{"formula": "lutetium copper cobalt phosphide (LuCuCoP2)", "sg": "F222, #22", "xc": "DFT (PBEsol)", "density of states within about 0.4 eV of the Fermi level [states/eV per atom]": 0.343}
{"formula": "indium aluminum selenide (InAlSe3)", "sg": "R3m, #160", "case": "two-dimensional (2D) nanosheet, 1L", "xc": "rVV10", "electron effective mass [electron masses]": 0.17}
{"formula": "scandium indium aluminum nitride (Sc4In2AlN7)", "sg": "Imm2, #44", "case": "neutral indium on the scandium site (InSc) (site 4 of 4), pure-element reservoirs, 28-atom supercell", "xc": "r2SCAN meta-GGA", "formation energy [eV]": 4.76}
{"formula": "ZrNb2P", "sg": "Cmcm", "case": "Hf substituting for Nb, 1 in 12", "xc": "HSE06 hybrid DFT", "density of states within about 0.4 eV of the Fermi level [states/eV per atom]": 0.383}
{"formula": "Mg2ZnHgSSe3", "sg": "Pm, #6", "xc": "WC", "remark": "doubtful: it includes the strain energy of another functional's geometry", "energy of mixing from Mg3HgSSe3 and Zn3HgSSe3 in the Pm structure [meV/atom]": -8.461}
{"formula": "vanadium tin oxide (VSnO4)", "sg": "I41md, #109", "case": "(110)-oriented surface, 6.9 Å thick film", "xc": "DFT (PBEsol)", "remark": "doubtful", "work function [eV]": 5.64}
{"formula": "Zr2In9", "sg": "P-3m1", "case": "Nb substituting for Zr, 1 in 6", "xc": "r²SCAN+SOC", "density of states within about 0.4 eV of the Fermi level [states/eV per atom]": 0.406}
{"formula": "Y5CuGa4", "sg": "P4/mmm", "case": "(101) surface, 13.7 Å film", "xc": "DFT (PBEsol)", "density of states within about 0.2 eV of the Fermi level [states/eV per atom]": 0.670}
{"formula": "Sc2Cu2In intermetallic", "sg": "P4/mbm, #127", "case": "(100)-oriented surface, 3.6 Å thick film", "xc": "HSE06 hybrid DFT", "density of states within about 0.2 eV of the Fermi level [states/eV per atom]": 0.861}
{"formula": "indium gallium aluminum phosphide (In4Ga3AlP8)", "sg": "Pm, #6", "case": "neutral indium on the gallium site (InGa) (site 2 of 3), periodic cell with 32 atoms", "xc": "rev-vdW-DF2", "calculated widest gap near the Fermi level [eV]": 0.882, "calculated gap between filled and empty levels [eV]": 0.882}
{"formula": "MgSc2Al9 intermetallic", "sg": "P4/mmm, #123", "case": "neutral aluminum on the magnesium site (AlMg), periodic cell with 48 atoms", "xc": "r2SCAN meta-GGA", "density of states within about 0.4 eV of the Fermi level [states/eV per atom]": 0.360}
{"formula": "La4SbSe2S", "sg": "Imma, #74", "xc": "DFT-LDA", "density of states within about 0.4 eV of the Fermi level [states/eV per atom]": 0.446}
{"formula": "Ca2AgTeO6", "sg": "P1", "xc": "DFT (PBEsol)", "lattice constant a [Å]": 5.447, "lattice constant b [Å]": 5.560, "lattice constant c [Å]": 5.786}
{"formula": "AgPS4", "sg": "P-1, #2", "case": "neutral silver vacancy (VAg) (site 2 of 2), pure-element reservoirs, 36-atom supercell", "xc": "r²SCAN+D3(BJ)", "formation energy [eV]": 1.53}
{"formula": "SnPt2S2Se4", "sg": "C2/m, #12", "case": "two-dimensional (2D) nanosheet, 1L", "xc": "rVV10", "ionization energy [eV]": 6.03}
{"formula": "barium indium oxide (Ba4InO)", "sg": "I41/a, #88", "case": "(001)-oriented surface, 4.5 Å thick film", "xc": "vdW-DF", "work function [eV]": 0.56}